Calculated properties

transition-state theory on r2SCAN+rVV10 run on amorphous SiO_x (x = 1.5) in a supercell of composition Si44O66, reaction Si-O + HF → Si-F + H-O of one molecule with one Si-O bond, for one 1.66 Å bond between the attacked Si (bound to 3 O, 1 Si) and the leaving O (bound to 2 Si, bond angle 121°), selected for a low-energy transition state (remark: not checked against measurements; the glass is a bond-switching model; the highest of 2 saddles; no tunnelling or back reaction) finished: log10 of the prefactor in s⁻¹ (including the zero-point term, 25 °C) = 13.4, log10 of the rate constant in s⁻¹ (once the molecule is beside the bond, 400 °C) = 7.1, log10 of the rate per bond in s⁻¹ (in equilibrium with the gas at 1 bar, 400 °C) = 4.1, log10 of the prefactor in s⁻¹ (including the zero-point term, 400 °C) = 12.6, log10 of the rate constant in s⁻¹ (once the molecule is beside the bond, 900 °C) = 9.2, log10 of the rate per bond in s⁻¹ (in equilibrium with the gas at 1 bar, 900 °C) = 4.8
transition-state theory on r2SCAN+rVV10 run on amorphous SiCN:H with a hydrogen content of 39 at.% (simulation cell Si36N22C28H54), reaction Si-C + H2 → Si-H + H-C of one molecule with one Si-C bond, a single 1.95 Å bond, picked for its low TS energy, between the attacked Si (bound to 2 N, 2 C) and the leaving C (bound to 1 H, 3 Si, angles to the bond 85°, 108°, 122°) (remark: not checked against measurements; the glass is a bond-switching model; no tunnelling or back reaction) finished: log10 of the prefactor in s⁻¹ (including the zero-point term, 25 °C) = 10.6, log10 of the rate constant in s⁻¹ (once the molecule is beside the bond, 400 °C) = -4.1, log10 of the rate per bond in s⁻¹ (in equilibrium with the gas at 1 bar, 400 °C) = -7.0, log10 of the prefactor in s⁻¹ (including the zero-point term, 400 °C) = 10.6, log10 of the rate constant in s⁻¹ (once the molecule is beside the bond, 900 °C) = 2.1, log10 of the rate per bond in s⁻¹ (in equilibrium with the gas at 1 bar, 900 °C) = -0.8
transition-state theory on r2SCAN+rVV10 run on amorphous InGaZnO4, reaction Zn-O + H2O → Zn-OH + H-O of one molecule with one Zn-O bond, at one 1.89 Å bond picked as typical, with the attacked Zn bonded to 4 O, and the leaving O to 2 Ga and 1 Zn at angles of 114° and 128° to the bond (remark: not checked against measurements; a learned potential made the glass; other bonds change too; includes the molecule's move from another atom, where it may react more easily; the attacked bond doesn't fully break; no tunnelling or back reaction) finished: log10 of the prefactor in s⁻¹ (including the zero-point term, 25 °C) = 13.4, log10 of the prefactor in s⁻¹ (including the zero-point term, 400 °C) = 13.5, log10 of the prefactor in s⁻¹ (including the zero-point term, 900 °C) = 13.6
transition-state theory on r2SCAN+rVV10 run on OSG (SiCOH) with two methyl groups per three Si atoms (modeled as Si27C18O45H54), reaction Si-CH3 + H2S → Si-SH + CH4 of one molecule with one Si-CH3 bond, at a typical Si–C linkage of 1.84 Å, target Si bonded to 3 O and 1 C, leaving C to 3 H and 1 Si, with Si–C–X angles of 111°, 111° and 111° (remark: not checked against measurements; the glass is a bond-switching model; no tunnelling or back reaction) finished: log10 of the prefactor in s⁻¹ (including the zero-point term, 25 °C) = 13.5, log10 of the rate constant in s⁻¹ (once the molecule is beside the bond, 400 °C) = -4.8, log10 of the rate per bond in s⁻¹ (in equilibrium with the gas at 1 bar, 400 °C) = -11.9, log10 of the prefactor in s⁻¹ (including the zero-point term, 400 °C) = 12.8, log10 of the rate constant in s⁻¹ (once the molecule is beside the bond, 900 °C) = 2.5, log10 of the rate per bond in s⁻¹ (in equilibrium with the gas at 1 bar, 900 °C) = -4.4
transition-state theory on r2SCAN+rVV10 run on glassy CaMgSi2O6, reaction Si-O + H2O → Si-OH + H-O of one molecule with one Si-O bond, for cleavage of one 1.91 Å bond chosen for its low final-state energy, with attack on Si bound to 5 O and the leaving O bridging 2 Si and 1 Mg at 93° and 138° to the cleaved bond (remark: not checked against measurements; a learned potential made the glass; other bonds change too; the highest of 2 saddles; includes the molecule's move from another atom, where it may react more easily; no tunnelling or back reaction) finished: log10 of the prefactor in s⁻¹ (including the zero-point term, 25 °C) = 14.2, log10 of the prefactor in s⁻¹ (including the zero-point term, 400 °C) = 13.6, log10 of the prefactor in s⁻¹ (including the zero-point term, 900 °C) = 13.4
transition-state theory on r2SCAN+rVV10 run on amorphous SiOCN with 11% H (modelled as Si40O40N18C10H14), reaction Si-C + H2O → Si-OH + H-C of one molecule with one Si-C bond, at one 1.88 Å bond picked as typical, with the attacked Si bonded to 2 O, 1 N and 1 C, and the leaving C to 4 Si at angles of 105°, 111° and 122° to the bond (remark: not checked against measurements; the glass is a bond-switching model; no tunnelling or back reaction) finished: log10 of the prefactor in s⁻¹ (including the zero-point term, 900 °C) = 12.4
transition-state theory on r2SCAN+rVV10 run on OSG (SiCOH) with one methyl group per three Si atoms (modeled as Si30C10O55H30), reaction Si-O + NH3 → Si-NH2 + H-O of one molecule with one Si-O bond, one representative site, d(Si–O) = 1.61 Å, ∠Si–O–Si = 132°, attacked Si bound to 4 O, leaving O to 2 Si (remark: not checked against measurements; the glass is a bond-switching model; no tunnelling or back reaction) finished: log10 of the prefactor in s⁻¹ (including the zero-point term, 900 °C) = 11.3
transition-state theory on r2SCAN+rVV10 run on SiN:H (Si-rich, amorphous, H content 13 at.%, model Si52N56H16), reaction Si-N + HF → Si-F + H-N of one molecule with one Si-N bond, cleavage of one typical 1.71 Å bond between the attacked Si (bonded to 1 H, 3 N) and N (bonded to 3 Si, at 115° and 118° to the cleaved bond) (remark: not checked against measurements; the glass is a bond-switching model; rough, as the saddle's unstable mode wasn't resolved; the attacked bond doesn't fully break; no tunnelling or back reaction) finished: log10 of the prefactor in s⁻¹ (including the zero-point term, 25 °C) = 12.0, log10 of the rate constant in s⁻¹ (once the molecule is beside the bond, 400 °C) = 4.4, log10 of the rate per bond in s⁻¹ (in equilibrium with the gas at 1 bar, 400 °C) = -2.6, log10 of the prefactor in s⁻¹ (including the zero-point term, 400 °C) = 12.2, log10 of the rate constant in s⁻¹ (once the molecule is beside the bond, 900 °C) = 7.8, log10 of the rate per bond in s⁻¹ (in equilibrium with the gas at 1 bar, 900 °C) = 0.7